DFT results

oxidative addition reaction Ni(CO)<sub>3</sub> + SiH<sub>4</sub> → NiH(SiH<sub>3</sub>)(CO)<sub>3</sub> in the gas phase by ωB97X-D3(BJ) (remark: a species has a lower, rearranged form) => Hirshfeld (stockholder) charge of nickel in the product -0.07 e
oxidative addition reaction Ni(PF<sub>3</sub>)<sub>3</sub> + SiH<sub>2</sub>Cl<sub>2</sub> → NiH(SiHCl<sub>2</sub>)(PF<sub>3</sub>)<sub>3</sub> in the gas phase by ωB97X-D3(BJ) (remark: the bond is only partly broken in the product) => Hirshfeld (stockholder) charge of nickel in the product -0.23 e
oxidative addition reaction Ni(CO)<sub>3</sub> + SiH<sub>2</sub>Cl<sub>2</sub> → NiH(SiHCl<sub>2</sub>)(CO)<sub>3</sub> in the gas phase by ωB97X-D3(BJ) (remark: the bond is only partly broken in the product) => Hirshfeld (stockholder) charge of nickel in the product -0.08 e